1. Al(CH3)2(Cp)(ads) → Al(CH3)2(ads) + Cp(ads) on NiAl(110) with Al/Ni termination: optB88-vdW//rev-vdW-DF2 (remark: the same calculation in rev-vdW-DF2 missed its lab check; an adsorbate's ring lies on the surface, and has nearly left its metal; no saddle was found on the path) activation energy along the proposed path, from the adsorbed reactant 0.01 eV
2. surface reaction Ir(acac)(a) → Ir(a) + acac(a) over Ir(100), acac: acetylacetonate: r²SCAN+rVV10//rev-vdW-DF2 (remark: the same calculation in rev-vdW-DF2 missed its lab check; no saddle was found on the path) activation energy along the proposed path, from the adsorbed reactant 0.90 eV